| compound | space group | system | theory | remark | result | experiment |
|---|---|---|---|---|---|---|
| MgTiCo₆C₂ | P4/mmm | +2% uniaxial strain parallel to [100] | MACE-MPA-0 (machine-learned potential) | - | average volume per atom 10.7 A^3/atom | - |
| Mn₃Ir | P6₃/mmc | - | GGA-PBE | - | average volume per atom 11.7 A^3/atom | - |
| ZrSe2 | P42/nmc | - | GGA-PBEsol | - | average volume per atom 23.3 A^3/atom | - |
| Rb₂NiF₆ | Fm3̄m | +1% (001) biaxial strain | GGA-PBEsol | doubtful | conduction-band effective mass 3.30 m₀ | - |
| BiRuO₃ | R3c | - | PET-OMat-S (machine-learned potential) | - | second-order elastic constant C44 71.79 GPa; VRH Poisson's ratio 0.334; polycrystalline longitudinal sound velocity 4.746 km/s; aggregate shear-wave velocity VS 2.372 km/s; Debye temperature (elastic) 342.7 K | - |
| Li₆CuGa | P6̄m2 | - | r²SCAN | - | ρ 2.339 g/cm³ | - |
| PbSiO₃ | Cmcm | - | PBE+D3(BJ) | without LO-TO splitting | highest-frequency Γ mode without LO–TO splitting 709 cm⁻¹ | - |
| ordered Hf₀.₈Zr₀.₂C | I4/mmm | -0.75% (001) biaxial strain | PET-OMat-S (machine-learned potential) | - | energy difference ΔE with respect to the unstrained lattice 2.427 meV/atom; mean in-plane stress (negative in compression) -4.169 GPa | - |
| ZnS | P3m1 | +1.6% uniaxial strain parallel to [11̄00] | PET-OMat-S (machine-learned potential) | - | energy difference ΔE with respect to the unstrained lattice 1.546 meV/atom; uniaxial stress (+ tensile, − compressive) 1.513 GPa | - |
| SrRu₂TiO₆ | P4/mmm | - | GGA-PBEsol | doubtful | average volume per atom 11.3 A^3/atom | - |
| VO | R3̄m | -1% uniaxial strain parallel to [0001] | mBJ | - | magnetic moment per atom 0.00 μB per atom | - |
| MgHgZn₂Te₄ | P4̄m2 | - | GGA-PBE | - | unit-cell parameter a 4.500 Å; unit cell dimension c 12.82 Å; ρ 5.538 g/cm³; average nearest-neighbor distance ⟨dNN⟩ 2.730 Å; smallest first-neighbour distance of zinc 2.693 Å; longest Zn bond length in the first coordination shell 2.703 Å | - |
| Ga₅ScN₆ | R3 | same cell size and shape as Ga₅AlN₆ | PBEsol0 | - | computed smallest valence-to-conduction band gap at the same k-point 4.587 eV | - |
| ZrS2 | P21/c | - | HSE06@PBE | - | computed electronic band gap 1.54 eV | ZrS2 (phase not stated): band gap 1.68 eV (single crystal, 298 K, indirect, E perpendicular to c, optical transmission) |
| WC-type NbN | - | -0.8% (0001) biaxial strain | r²SCAN | - | D(E) averaged from about 0.2 eV below to about 0.2 eV above EF 0.081 states/eV per atom; energy difference ΔE with respect to the unstrained lattice 3.422 meV/atom; mean in-plane stress (negative in compression) -6.348 GPa | - |
| KCdLuH6 | P3m1 | - | GGA-PBEsol | - | softest optical mode frequency at q = 0 (negative if unstable) -828.8 cm⁻¹ | - |
| In2TeSe | Cm | - | PBE+D3(BJ) | - | average volume per atom 32.1 A^3/atom | - |
| TiMoN₂ | P6̄m2 | at a pressure of 4 GPa | r²SCAN | - | average volume per atom 9.6 A^3/atom | - |
| Pb₂ZrSnO₆ | Amm2 | - | GGA-PBE | - | average volume per atom 14.6 A^3/atom | - |
| In₄GaAl₃N₈ | Cm | +0.5% (001) biaxial strain | GGA-PBE | - | average volume per atom 13.4 A^3/atom | - |
| CuZn5O6 | P3m1 | - | WC | doubtful: it includes the strain energy of another functional's geometry | formation energy from the elements -1.26 eV/atom | - |
| Te | Pm3̄m | applied [100]–[001] shear of +1.12% | GGA-PBE | - | D(E) averaged from about 0.2 eV below to about 0.2 eV above EF 0.585 states/eV per atom; mean Fermi speed 15.46 10⁵ m/s; energy difference ΔE with respect to the unstrained lattice 0.040 meV/atom; stress in shear 0.049 GPa | - |
| W3MoSe6Te2 | Pm | -2.4% biaxial strain in the (001) plane | HSE06@PBE | - | computed electronic band gap 1.17 eV | - |
| MnFe₅Ni₆ | P4/mmm | - | GGA-PBEsol | - | magnetic moment per atom 1.42 μB per atom | - |
| ordered In₀.₃₇₅Ga₀.₆₂₅Se | - | two-dimensional crystal, both in-plane lattice constants changed by +1% | GGA-PBE | - | E_vac − E_VBM 5.77 eV | - |
| Si₃CSn₂ | P3m1 | +1.5% (0001) biaxial strain | SCAN | - | average volume per atom 21.4 A^3/atom | - |
| Cd₂AsI | P6̄m2 | at a pressure of 1 GPa | r²SCAN | - | unit-cell parameter a 4.136 Å; unit cell dimension c 7.252 Å; ρ 6.594 g/cm³; average nearest-neighbor distance ⟨dNN⟩ 2.902 Å; smallest first-neighbour distance of iodine 3.235 Å; longest I bond length in the first coordination shell 3.235 Å | - |
| ordered AlSe₀.₅S₀.₅ | P3m1 | - | PBE+D3(BJ) | - | average volume per atom 22.9 A^3/atom | - |
| K₂CdSiSe₄ | I4̄ | +0.5% uniaxial strain parallel to [110] | PET-OMAD-S (machine-learned potential) | - | softest optical mode frequency at q = 0 (negative if unstable) 27.49 cm⁻¹ | - |
| zincblende Si₀.₅Ge₀.₅ | F4̄3m | at a pressure of 6 GPa | Tersoff (force field) | - | average volume per atom 20.0 A^3/atom | - |
| MgNiFe₄O₈ | R3m | applied [112̄0]–[0001] shear of +2.25% | GGA-PBE | - | spin polarization ratio near the Fermi energy -12.37 %; largest local spin magnetic moment μ_spin 3.858 μ_B; stress in shear 1.058 GPa | - |
| MgHg₂O₃ | Cmc2₁ | - | MACE-MPA-0 (machine-learned potential) | - | average volume per atom 16.1 A^3/atom | - |